Ag1 Pd1 Zr4 (P4/mmm, no. 123), neutral vacant Zr site (Vac_Zr) (13-fold site), 24-atom cell; r²SCAN+D3(BJ); DOS within ~0.4 eV of E_F 0.736 states/eV per atom
α-Nb₂C (Pnma, no. 62), Bi incorporated on the Nb sublattice (Bi_Nb) (site 2 of 2), 1 in 16; LDA; DOS within ~0.4 eV of E_F 0.470 states/eV per atom
Cd1 In2 S2 Se2 (C2, no. 5), Te incorporated on the S sublattice (Te_S), 1 in 10; HSE06; computed largest energy gap near the Fermi level 1.997 eV; computed ε(lowest unoccupied) − ε(highest occupied) 1.997 eV [experiment: undoped Cd1 In2 S2 Se2 (phase not stated): band gap 1.95 eV (298 K)]
Mg1 S4 Ta2 (Imm2, no. 44), P incorporated on the S sublattice (P_S) (4-fold site), 1 in 20; GGA-PBEsol; substitutional energy 1.5 eV